Calculated properties

At the ωB97M-V/SMD//B3LYP-D4 level, the oxidation of SiH2(OH)-SiH3 (a cluster analogue of silicon) at its Si-Si linkage by H2O2 plus HF in aqueous media (extra explicit H2O: 3, etchant: 1 M and preassociated, oxidation: multistep) (remark: this method missed its lab check) shows a gas-phase electronic part of the Gibbs energy barrier at 25 °C of 31.3 kJ/mol, a continuum solvation part of the Gibbs energy barrier at 25 °C of 20.8 kJ/mol, a zero-point part of the Gibbs energy barrier at 25 °C of -3.0 kJ/mol, a thermal enthalpy part of the Gibbs energy barrier at 25 °C of -1.4 kJ/mol and an entropic (-TΔS) part of the Gibbs energy barrier at 25 °C of 52.0 kJ/mol.

According to r2SCAN+rVV10 with HSE06 band edges, As on S's site in Ge4SeS3 (P-1) (an ordered alloy, on the 2i site with 3 Ge neighbours at a mean 2.44 Å) (remark: a charge may not be stable; this method missed its lab check) has a transition level above valence band (+1/-1) of 0.11 eV and a transition level below conduction band (+1/-1) of 1.51 eV.

According to r2SCAN with semicore states, a Ga atom (bonded to 5 O at 1.88 to 2.10 Å) in amorphous multicomponent oxide with In, Ga and Zn cations in a mole ratio of 1:1:4 (defect-free, melt-quenched sample 6) (remark: such values missed their lab check; a learned potential made the glass) has a quadrupole coupling C_Q of ⁷¹Ga of -8.0 MHz.

At the harmonic transition-state theory on r2SCAN+rVV10//rev-vdW-DF2 level, bond cleavage in (CH3)3CNH2* to yield (CH3)3CNH* and H* on Mo(110) with an acetylacetonate adlayer of 2.3 ligands nm⁻² (1.75 nm² cell, acac: acetylacetonate) (remark: the same calculation in rev-vdW-DF2 missed its lab check on clean surfaces' barriers; the layer has a lower arrangement that the search missed; the barrier may be too high, as the path starts above the reactants' lowest state; may be too fast, as any rise to the separated fragments isn't counted) shows a log10 of the forward rate constant in s⁻¹ (200 °C) of 3.4, a log10 of the forward rate constant in s⁻¹ (300 °C) of 5.1 and a log10 of the forward rate constant in s⁻¹ (400 °C) of 6.3.

At the DFT-r2SCAN level, an Al-on-Hf substitution (AlHf) in HfO4Zr (Pc, #7) (μ_tot(q = 0) = 1 μB, μ_tot(q = -1) = 0 μB) (remark: the same atoms are lower as another defect; the host also self-traps holes; such energies were too low in their lab check) shows a vertical photoionization energy (hole release from charge 0) of 1.69 eV.

According to transition-state theory on HSE06-D3(BJ)//r2SCAN+rVV10, the reaction N-SiH(NH2)(NMe2)* + NH3 → N-SiH(NH2)2* + HNMe2 (co-reactant's ligand exchange; following N-H* + SiH(NMe2)3 → N-SiH(NMe2)2* + HNMe2 and then N-SiH(NMe2)2* + NH3 → N-SiH(NH2)(NMe2)* + HNMe2; the grafted Si is bonded to one NH of the surface) on β-Si3N4(0001) surface with 6.0 NH2/nm² and 6.0 NH/nm² (1.50 nm² supercell) (remark: r2SCAN+rVV10 missed its lab check on barriers) has a log10 of the rate constant of crossing the barrier in s⁻¹ (from the adsorbed state, 300 °C) of -1.2 and a log10 of the rate constant of crossing the barrier in s⁻¹ (from the adsorbed state, 400 °C) of 0.6.

At the ωB97M-V/SMD//B3LYP-D4 with no outer waters level, the [Hf(C2H3O2)(OH)2(H2O)4]⁺ cation in water (distorted dodecahedral, singlet, ligand bound by 2 carboxyl O; ligand, in any protonation state: acetate) shows a HOMO energy of -10.729 eV, a LUMO energy (may be a diffuse state) of 0.524 eV, a continuum solvation energy of -361.1 kJ/mol and a dipole moment (about the center of mass) of 9.81 D.

According to B3LYP-D4/C-PCM, the second intermediate in the aqueous cleavage of the Si-Si bond of Si(OH)-Si at a corner of a ten-atom cage cut from silicon and capped with H, as on a (111) face (a cluster model of silicon) by water (helped by H3PO4) (3 further explicit waters, etchant at 1 mol/L, associative path; at this point: with the bond broken and a new group on the center) has a Si-Si distance (bond to the leaving group) of 4.048 Å.

At the DFT-HSE06 level, the Zn–vacancy complex (ZnAl–VN) in AlN (charge -1, spin 1/2, about Cs symmetry, nucleus: N with 4 Al at 1.87 to 1.91 Å, 4.84 Å from the atom with the most spin, mean of 2 alike) shows a net p spin on the atom (in its PAW sphere) of 0.019 electrons.

At the DFT-r2SCAN level, Y migration by the vacancy mechanism in MoC (P-6m2) (on Mo's site, paired with a vacancy of Mo) shows a Bader charge of Y (in the lowest state) of 1.68 e, a magnetic moment of Y (in the lowest state) of 0 μB, a relaxation volume (in the lowest state) of 6.7 Å³, a shortest Y-C distance (in the lowest state) of 2.31 Å and a shortest Y-Mo distance (in the lowest state) of 2.99 Å.

At the r2SCAN+rVV10 level, a gain peak (mostly the C-C stretch of CH3 bonded to C; the higher in wavenumber of 2 such) in the infrared difference spectrum (after less before, reacting groups only, field normal to the surface, 20 cm-1 line width) of the step O-H* + Hf(NEt2)4 → O-Hf(NEt2)3* + HNEt2 on (101)-oriented alpha-cristobalite SiO2 with 4.9 Q3 Si-OH surface sites per nm² (cell area 1.6 nm²) (remark: not checked against measurements; the product may have lower forms) shows an infrared intensity gained (per cell, as that of one line of the same height) of 190 km/mol.

According to rev-vdW-DF2, NiCl on Al/Ni-terminated NiAl(110) with 7.5 preadsorbed Cl atoms/nm² (surface cell area 0.94 nm²) (remark: this method missed its lab check on clean surfaces) has a formation energy (against Ni(s), HCl(g) and H2(g)) of -0.16 eV and a change in adsorption energy from the clean surface (positive if weaker) of 0.32 eV.

At the RPBE on r2SCAN geometries level, vacancy-assisted K migration in AlCV2 (P63/mmc, #194) (Al-site substitutional–vacancy pair, vacancy also on the Al site) (remark: not checked against measurements) shows a solute-vacancy binding energy (positive if they attract) of 0.83 eV.

According to optB88-vdW//rev-vdW-DF2, the reaction Ir(acac)(CO)2* + H* → Ir(CO)2* + Hacac* on Ir(100) (Hacac: acetylacetone (enol), acac: acetylacetonate) (remark: the same calculation in rev-vdW-DF2 missed its lab check; the saddle is only one stage's, and another may be higher; DFT didn't follow the whole path) has an activation barrier from the separately adsorbed reactants of 0.93 eV.

At the r2SCAN+rVV10//rev-vdW-DF2 level, Si3H8* → SiH3SiHSiH3* + H* on Br-precovered, Si-terminated TaSi2(10-12) (7.9 Br/nm²) (surface cell area 1.53 nm²) (remark: the same calculation in rev-vdW-DF2 missed its lab check on clean surfaces' barriers; the layer has a lower arrangement that the search missed; the surface itself rearranges; the layer rearranges into a higher form than its reference, and a lower one may exist; may include a further rebuilding of the surface; only an estimate, as no saddle converged) shows an energy of the transition state relative to the gas-phase reactant of 1.38 eV.

According to DFT-r2SCAN, an O atom (neighbours Zn at 2.04 Å (which has 4 O), In at 2.19 Å (5 O), In at 2.22 Å (5 O), Zn at 2.27 Å (4 O); 3.88 Å from the defect) at interstitial H (charge -1; as H on metal; nearest metals In at 1.9 Å, In at 2.0 Å, In at 3.0 Å, Zn at 3.5 Å and Zn at 3.6 Å) in amorphous multicomponent oxide with In, Ga and Zn cations in a mole ratio of 2:1:3 (remark: not checked against measurements; a learned potential made the glass; usually not the lowest form at this charge; includes a lasting rearrangement of the glass; without the cell's charged background, about 0.2 eV higher per unit of positive charge; with the core hole its sign may differ) has an initial-state O 1s binding-energy shift (relative to its element's mean in the defect-free film) of 0.58 eV and an initial-state O 1s binding-energy shift (relative to the same atom without the defect) of 0.34 eV.

At the DFT-r2SCAN level, an ordered alloy with Ta substituting for 1 of 16 W atoms in W (Im-3m, #229) (neutral W15Ta supercell, space group Pm-3m, uniaxial tension along [100], transverse stresses relaxed) shows a distance between the W-W neighbours that the load stretches most (at 0% tensile strain) of 3.189 Å, a distance between the W-W neighbours that the load stretches most (at 1% tensile strain) of 3.222 Å, a distance between the W-W neighbours that the load stretches most (at 2.5% tensile strain) of 3.271 Å, a distance between the W-W neighbours that the load stretches most (at 5% tensile strain) of 3.354 Å, a distance between the W-W neighbours that the load stretches most (at 7.5% tensile strain) of 3.437 Å and a distance between the W-W neighbours that the load stretches most (at 10% tensile strain) of 3.522 Å.

According to PBEsol ΔSCF on r2SCAN+rVV10 geometries, a surface Ti atom (bonded to 8 Si, and to P of the adsorbate; level with the adsorbate-free surface's top heavy atom) beside reacted PCl3 (split into P (on Si and Ti) and 3 × Cl (on Ti)) on pristine (001) facet of C54-type TiSi2 (adsorbate coverage of 0.64 per nm²) (remark: its lab check passed, but had no case like this; the thin slab distorts; the surface is metastable, as it has a lower form; its calibration, in a metal, may not carry over; other products may be lower) has a core-level Ti 2p3/2 binding energy (from the Fermi level, calibrated to one measured line) of 453.80 eV.

At the r2SCAN+rVV10 level, N2O adsorbed at the bare (110) facet of GaAs (molecular adsorption, coverage 0.74 nm⁻²) (remark: at best metastable, as a reacted form is lower in r2SCAN+rVV10) shows a deformation energy of the surface of 0.02 eV, a deformation energy of the adsorbate of 0.00 eV, an interaction energy of the deformed adsorbate and surface of -0.35 eV, a nonlocal dispersion term of the adsorption energy of -0.14 eV, a zero-point energy change on adsorption of 0.02 eV and a highest harmonic wavenumber of the adsorbate of 2370 cm-1.

According to DFT-r2SCAN, an O atom (bonded to 1 In and 2 Ga; 2.50 Å from the defect) at interstitial H (charge -1; as H on metal; nearest metals Ga at 1.5 Å, Ga at 2.6 Å, Ga at 2.6 Å, In at 2.9 Å and Zn at 3.2 Å) in amorphous In-Ga-Zn oxide (In:Ga:Zn = 1:4:1) (remark: not checked against measurements; a learned potential made the glass; usually not the lowest form at this charge; includes a lasting rearrangement of the glass; without the cell's charged background, about 0.2 eV higher per unit of positive charge; with the core hole its sign may differ) has an initial-state O 1s binding-energy shift (relative to its element's mean in the defect-free film) of -0.17 eV and an initial-state O 1s binding-energy shift (relative to the same atom without the defect) of 0.06 eV.

At the DFT-HSE06 level, a Ge dangling bond (backed by two Si and one Ge) near the interface of SiO2 on relaxed Si0.75Ge0.25(001) (1.4 Å into the Si0.75Ge0.25 from interface 1, total charge 0, reaction: Ge• + H2O → Ge-OH + H) (remark: one path at one site in one model; the bonds that change differ from those named; the released atom ends up bonded, not free; more than one step, with one saddle converged; the products have a lower arrangement; not checked against measurements) shows a reverse barrier of 0.93 eV.

According to r2SCAN ΔSCF on HSE06 geometries, an O atom (bonded to 1 Si at 1.60 Å and 1 Ga at 1.81 Å with an angle of 120°; 3.1 Å from the defect's centre; 0.9 Å into the amorphous SiO2 from the interface at the metal face (0001) of Al0.25Ga0.75N) at a Ga dangling bond (backed by three N) (charge 0; spin moment 1 μB; 0.5 Å into the Al0.25Ga0.75N from the interface at the metal face (0001) of Al0.25Ga0.75N) in a stack of SiO2 on polar Al0.25Ga0.75N surfaces (remark: atoms' shifts narrowly missed their lab check; one small model of the interface; the mean of any spin-split line) has a core-level O 1s binding-energy shift (relative to the mean line inside the amorphous SiO2 without the defect) of -1.66 eV.

According to r2SCAN+rVV10, the etch step H2O2(g) → H2O (near the surface, with no covalent bond to it) + O (on the site's own Si and its neighbour H), with the surface's Si-H parted (the first reaction of H2O2 near the Si-Si back bond of (*Si)(*SiH)2SiH) on H-terminated Si(110) (one H per surface Si atom) (1.25 nm² surface cell) (remark: this method missed its lab check on barriers; another bond may react more easily) has an activation barrier (from the adsorbed state) of 0.80 eV, a transition-state energy (relative to the separated reactants) of 0.58 eV, a reverse barrier of 5.06 eV and an overall barrier (largest rise from any state to a later one) of 0.80 eV.

According to ωB97M-V//ωB97X-D3(BJ), the gas-phase ligand exchange Ir(acac)3 + BH3 → IrH(acac)2 + BH2OC(CH3)(CHC(CH3)(O)) (acac: acetylacetonate) (remark: not checked against measurements) has a transition-state enthalpy at 298 K (relative to the separated reactants, singlet path, step 2 of 2) of -39.6 kJ/mol.